AlCoO3 (R3c, No. 161)
functional: r²SCAN
shear modulus: 165.6 GPa

VMnO3F3 (R3, No. 146)
functional: r2SCAN+U
shear modulus: 61.1 GPa
Young's modulus: 138 GPa

Pb5Ti2O9 (Imm2)
functional: r2SCAN+rVV10
shear modulus: 15 GPa
Young's modulus: 41 GPa

TiCoNaO4 (P2_1/m, No. 11)
functional: r²SCAN
shear modulus: 48 GPa
Young's modulus: 122 GPa

AuAgMgCa (F-43m, No. 216)
functional: r²SCAN
shear modulus: 13 GPa
Young's modulus: 38 GPa

MgScB (P6_3/mmc, No. 194), spin-paired calculation
functional: r²SCAN
shear modulus: 44 GPa
Young's modulus: 111 GPa

Ga3Li (Pm-3m, No. 221)
functional: r²SCAN
shear modulus: 25 GPa
Young's modulus: 64 GPa

CeB3C3 (Pm-3n, No. 223)
functional: GGA-PBE
shear modulus: 163.6 GPa
Young's modulus: 403 GPa

sodium antimonite (C2/c, No. 15)
functional: r²SCAN
shear modulus: 21.9 GPa
Young's modulus: 55 GPa

Re3W2ScB4 (Pmmm, No. 47)
functional: r²SCAN
shear modulus: 160 GPa
Young's modulus: 412 GPa

La3Mg (Pm-3m)
functional: GGA-PBE
shear modulus: 19 GPa
Young's modulus: 46 GPa

Gd3Si5 (P-62m, No. 189)
functional: GGA-PBE
shear modulus: 59 GPa
Young's modulus: 137 GPa

ThSeS (P2_1/c, No. 14)
functional: r2SCAN+rVV10
shear modulus: 26 GPa
Young's modulus: 67 GPa

TlKO2 (R-3m, No. 166)
functional: r²SCAN
shear modulus: 33 GPa
Young's modulus: 87 GPa

Fe3TiZr2Si3 (Ima2, No. 46)
functional: r²SCAN
shear modulus: 93.6 GPa
Young's modulus: 231 GPa

RbGdSe2 (R-3m)
functional: r²SCAN
shear modulus: 24 GPa
Young's modulus: 59 GPa

Na2OHI (P2_1/m, No. 11)
functional: GGA-PBE
shear modulus: 2.9 GPa
Young's modulus: 8 GPa

Ra2CdAs2 (Cmc21)
functional: r2SCAN+rVV10
shear modulus: 20 GPa
Young's modulus: 51 GPa

Be3Eu3AsP2 (P-62m, No. 189)
functional: r2SCAN+rVV10
shear modulus: 64.6 GPa
Young's modulus: 151 GPa

ZnWMoO7 (P21)
functional: r²SCAN
shear modulus: 45 GPa
Young's modulus: 117 GPa

VBaN2I (C222_1, No. 20)
functional: r2SCAN+rVV10
shear modulus: 25 GPa
Young's modulus: 62 GPa

In4Ir3Ca (P4/mmm, No. 123)
functional: r²SCAN
shear modulus: 28 GPa
Young's modulus: 77 GPa

TlBS3 (P2_1/c, No. 14)
functional: r2SCAN+rVV10
shear modulus: 14 GPa
Young's modulus: 36 GPa

boron arsenide (R3m, No. 160)
functional: r²SCAN
shear modulus: 139 GPa
Young's modulus: 313 GPa
experimental value: BAs (cubic, F-43m): Young's modulus = 388 GPa (single crystal); BAs (zincblende, F-43m): shear modulus = 128 GPa (single crystal, averaged)

LaLu4N5 (R-3m)
functional: r²SCAN
shear modulus: 127.4 GPa
Young's modulus: 306 GPa

KMn2P2 (I4/mmm)
functional: r2SCAN+rVV10
shear modulus: 28 GPa
Young's modulus: 66 GPa

Ni4SmGe (Cmmm, No. 65)
functional: GGA-PBE
shear modulus: 61 GPa
Young's modulus: 160 GPa

Pt3Nd3Sb4 (I-43d, No. 220)
functional: r2SCAN+rVV10
shear modulus: 21 GPa
Young's modulus: 59 GPa

PtMg2Na (Fm-3m, No. 225)
functional: r²SCAN
shear modulus: 27 GPa
Young's modulus: 71 GPa

RhGdH2 (P4/mmm, No. 123)
functional: r²SCAN
shear modulus: 35 GPa
Young's modulus: 95 GPa

WScB4 (P6/mmm, No. 191)
functional: r²SCAN
shear modulus: 223 GPa
Young's modulus: 521 GPa

Dy4O4(BO3)Cl (P21/c)
functional: r2SCAN+rVV10
shear modulus: 53 GPa
Young's modulus: 139 GPa